{"formula": "wurtzite GaN", "sg": "P63mc", "case": "Mg on Ga's site, charge -1, no free-carrier scattering, 1e20 defects/cm³, averaged over directions", "xc": "HSE06 (partly with r²SCAN force constants) + T-matrix and Boltzmann transport", "remark": "the same calculation in r2SCAN missed its lab check on dopants that give free carriers; the defect's scattering is probably a little low", "lattice thermal conductivity at 300 K (free paths limited by boundaries to 20 nm) [W/(m K)]": 18.5, "lattice thermal conductivity at 300 K (free paths limited by boundaries to 100 nm) [W/(m K)]": 45.1, "lattice thermal conductivity at 300 K (free paths limited by boundaries to 1000 nm) [W/(m K)]": 95.3}
{"formula": "4H-SiC", "sg": "P63mc", "case": "Na on Si's site, 4H polytype, quasi-cubic (k) Si site, neutral, 3 unpaired electrons, averaged over directions", "xc": "PBEsol (partly with r²SCAN force constants) + T-matrix and Boltzmann transport", "remark": "the same calculation in r2SCAN missed its lab check; leaves out scattering by the defect's spin or reorientation; the change in the bonds probably reaches beyond the atoms calculated; rough, as it's largely extrapolated to long waves; from a small supercell, whose images affect the defect strongly", "lattice thermal conductivity at 300 K (1e21 defects/cm³) [W/(m K)]": 62.1}
{"formula": "germanium", "case": "substitutional Pb atom (Pb_Ge), neutral charge state", "xc": "PBEsol (partly with r²SCAN force constants) + T-matrix and Boltzmann transport", "remark": "the same calculation in r2SCAN missed its lab check; the host's gap nearly or wholly closes in this functional", "lattice thermal conductivity at 300 K (1e17 defects/cm³) [W/(m K)]": 49.8, "lattice thermal conductivity at 300 K (1e18 defects/cm³) [W/(m K)]": 48.9, "lattice thermal conductivity at 300 K (1e19 defects/cm³) [W/(m K)]": 44.2, "lattice thermal conductivity at 300 K (1e20 defects/cm³) [W/(m K)]": 30.7, "lattice thermal conductivity at 300 K (1e21 defects/cm³) [W/(m K)]": 13.6}
{"formula": "indium gallium zinc oxide", "sg": "R3m, no. 160", "case": "As replacing Zn (As_Zn), ordered structure, +1 charge state, defect concentration 1×10²⁰ cm⁻³, electron-phonon scattering neglected", "xc": "PBEsol (partly with r²SCAN force constants) + T-matrix and Boltzmann transport", "remark": "the same calculation in r2SCAN missed its lab check on dopants that give free carriers; the defect's scattering is probably a little low; the real, disordered material conducts heat much less well; rough, as it relaxed to another structure than r2SCAN's; that move may be an artifact of one k-point", "lattice thermal conductivity at 300 K (perpendicular to c) [W/(m K)]": 15.4, "lattice thermal conductivity at 300 K (along c) [W/(m K)]": 11.5}
{"formula": "C", "sg": "Fd-3m", "case": "Pt on C's site, charge -1, 3 unpaired electrons, no free-carrier scattering", "xc": "r²SCAN + T-matrix and Boltzmann transport", "remark": "this method missed its lab check on dopants that give free carriers; leaves out scattering by the defect's spin or reorientation; rough, as it's largely extrapolated to long waves", "lattice thermal conductivity at 300 K (1e21 defects/cm³) [W/(m K)]": 83.9}
{"formula": "zinc-blende InAs", "sg": "F-43m", "case": "C on As's site, charge -1, no free-carrier scattering, 1e20 defects/cm³", "xc": "r²SCAN + T-matrix and Boltzmann transport", "remark": "this method missed its lab check on dopants that give free carriers; the defect's scattering is probably a little low; the host's gap nearly or wholly closes in this functional", "lattice thermal conductivity at 300 K (free paths limited by boundaries to 20 nm) [W/(m K)]": 2.81, "lattice thermal conductivity at 300 K (free paths limited by boundaries to 100 nm) [W/(m K)]": 5.86, "lattice thermal conductivity at 300 K (free paths limited by boundaries to 1000 nm) [W/(m K)]": 11.8}
{"formula": "indium phosphide", "case": "Be replacing In (Be_In), q = -1, defect density 1×10²⁰ cm⁻³, without phonon-carrier scattering", "xc": "HSE06 (partly with r²SCAN force constants) + T-matrix and Boltzmann transport", "remark": "the same calculation in r2SCAN missed its lab check on dopants that give free carriers; the defect's scattering is probably a little low", "lattice thermal conductivity at 300 K (free paths limited by boundaries to 20 nm) [W/(m K)]": 3.83, "lattice thermal conductivity at 300 K (free paths limited by boundaries to 100 nm) [W/(m K)]": 8.75, "lattice thermal conductivity at 300 K (free paths limited by boundaries to 1000 nm) [W/(m K)]": 19.4}
{"formula": "aluminum nitride", "case": "P replacing Al (P_Al), -2 charge state, P relaxed off-center, excluding scattering by free carriers, orientationally averaged", "xc": "PBEsol (partly with r²SCAN force constants) + T-matrix and Boltzmann transport", "remark": "the same calculation in r2SCAN missed its lab check on dopants that give free carriers; the defect's scattering is probably a little low", "lattice thermal conductivity at 300 K (1e17 defects/cm³) [W/(m K)]": 310, "lattice thermal conductivity at 300 K (1e18 defects/cm³) [W/(m K)]": 294, "lattice thermal conductivity at 300 K (1e19 defects/cm³) [W/(m K)]": 216, "lattice thermal conductivity at 300 K (1e20 defects/cm³) [W/(m K)]": 84.0}